According to DFT (r2SCAN), NbSrNO₂ (No. 108) (+0.5% [110] uniaxial strain) has an energy relative to the unstrained cell of 0.260 meV/atom and a uniaxial stress, positive in tension of 1.231 GPa.
According to DFT-PBEsol, Hf2Zr3NbN6 (P-6m2) has an elastic constant C33 of 556.0 GPa, an elastic constant C44 of 135.6 GPa, a Poisson's ratio (Hill average) of 0.252, a longitudinal speed of sound in a polycrystal of 7.161 km/s, a transverse speed of sound in a polycrystal of 4.125 km/s and an elastic Debye temperature of 605.6 K.
At the PET-OMat-S (machine-learned potential) level, BaAsH (No. 11) shows a volume of 26.8 Å³/atom.
At the HSE03 level, Ag₄AuSb (No. 10) shows a volume of 18.9 Å³/atom.
At the DFT (r2SCAN) level, PtAg (P-6m2) shows a lattice constant a of 2.788 Å, a lattice constant c of 4.785 Å, a density of 15.61 g/cm³ and a mean distance to the nearest neighbour of 2.788 Å.
According to hybrid DFT (HSE06), ZnSc₂Hf₃ (No. 123) has a theoretical band gap of 0.00 eV.
According to rVV10, ZnPb₂O₂Br₂ (No. 12) has a mean electron effective mass of 0.44 m_e.
At the HSE06+D3 level, AsCl₂Br (No. 1) shows a longest distance from As to its first shell of neighbours of 2.339 Å.
According to DFT (r2SCAN), NiSn2 (Fm-3m) has a volume of 20.1 Å³/atom.
At the DFT (r2SCAN) level, Ti₃C₂Si (No. 194) shows a phonon-limited resistivity at 300 K of 18.9 μΩ cm. Measurements on it find a resistivity of 22.2 μΩ cm (ceramic).
At the PET-OMAD-S (machine-learned potential) level, Au₂YSi₂ (No. 139) (lattice parameters set to YFe₂Si₂ values) shows a lowest optical phonon at the zone centre (negative if imaginary) of 107.7 cm⁻¹.
According to MS0, In₂AgBa (No. 160) has a volume of 30.7 Å³/atom.